Simulation summary

compound, space group, system, method, remark, result
rhombohedral Zr3Pd4, R-3, r2SCAN-relaxed structure, r2SCAN, -, mean Fermi velocity 3.21 ×10⁵ m/s
gaseous CH2FCHF, -, "name: 1,2-difluoroethyl radical", ωB97M-V//ωB97X-D3(BJ), -, change in the cation's energy on relaxing from the neutral's geometry -1.02 eV; change in the anion's energy on relaxing from the neutral's geometry (the anion is in loosely held pieces) -1.73 eV
tetragonal ZrSiO4 (zirconium orthosilicate), I4_1/amd, "V_O-V_Si pair, charge -2, atom: O with 2 Zr at 1.92 to 2.02 Å, 1.7 Å from the defect", HSE06 ΔSCF on r²SCAN geometries, such values missed their lab check, core-level O 1s binding-energy shift (relative to the perfect crystal) -2.89 eV
gas-phase reaction (CH3)2NNH2 → CH3NCH2 + NH3, -, -, CCSD(T)//PBE0-D3(BJ), not checked against measurements, reaction enthalpy at 298 K -49.6 kJ/mol